Simulation summary

We ran r²SCAN on TaNb2Ru3 [Pmma, #51] and found that its elongation of the equilibrium shape is 1.01, its flatness of the equilibrium shape is 1.07, its mean surface energy of the equilibrium shape is 2.448 J/m² and its formation energy of a 5 nm particle is -0.039 eV per atom. When ordered AgGaTe0.5Se1.5 [C2, #5] is calculated with HSE06+D3, the theoretical band gap is 1.46 eV. We ran r²SCAN on Zr27VTe26 [P-6m2, #187] and found that its bulk modulus is 98 GPa. We ran r2SCAN+U+rVV10 on CaFe2O4(110) surface [Cmcm, #63] and found that its surface energy is 1.26 J/m². When BiPd2Te3 [P-3m1, #164] is calculated with r²SCAN, the shear modulus is 20 GPa and the Young's modulus is 55 GPa. We ran r²SCAN on YTaN2 [Pnma] and found that its shear modulus is 154 GPa and its Young's modulus is 378 GPa. When NaV4O8(010) surface [Cm, #8] is calculated with r²SCAN, the adsorption energy of H2O on a metal or metalloid ion is -0.82 eV, the adsorption energy of NH3 on a metal or metalloid ion is -0.79 eV and the adsorption energy of H2O on a metal or metalloid ion less that of NH3 is -0.03 eV. We ran r2SCAN+rVV10 on Ba2InO4 [I4/mmm, #139] and found that its volume is 16.7 Å³ per atom. When Cs2Ni(NO3)4 [P-1, #2] is calculated with r2SCAN+rVV10, the bulk modulus is 20 GPa. When Co5Si3(0001) surface [P63/mcm, #193] is calculated with RPBE, the adsorption energy of H by RPBE is -0.493 eV, the adsorption energy of CO by RPBE is -2.15 eV and the adsorption energy of H less that of CO by RPBE is 1.66 eV. When Lu2Cu3Ga5(103) surface [P-4m2, #115] is calculated with the study of adsorption in HSE06 (starting from r2SCAN's structures) (remark: on one of two sides that nearly tie), the adsorption energy of S by HSE06 is -2.10 eV. We ran r²SCAN on YMgGe [P-62m, #189] and found that its density is 4.67 g/cm³, its energy above competing phases is 80 meV/atom, its cohesive energy is 3.92 eV/atom and its states at Fermi level is 0.31 per eV per atom.